Simulation summary

Na2Li4Br3Cl3 in P1; r2SCAN meta-GGA; ε$_{∞}$ 2.43; frequency of the lowest-lying optic mode at the zone centre 54 cm⁻¹; ω$_{max}$(Γ) with LO–TO splitting 409 cm⁻¹; mean infrared-active phonon frequency 142 cm⁻¹
CuGaSi$_{2}$P$_{4}$ in Pmn2$_{1}$, #31; r2SCAN meta-GGA; ε$_{∞}$ 10.97; frequency of the lowest-lying optic mode at the zone centre 80 cm⁻¹; ω$_{max}$(Γ) with LO–TO splitting 525 cm⁻¹
InBO2 in P21; r2SCAN meta-GGA; ε$_{∞}$ 4.69
fluorite-type PbF$_{2}$; r2SCAN meta-GGA; ε$_{∞}$ 3.18; min. optical phonon freq. 105 cm⁻¹; ω$_{max}$(Γ) with LO–TO splitting 328 cm⁻¹; vs lab value: electronic permittivity = 2.9 (fluorite, approximate value)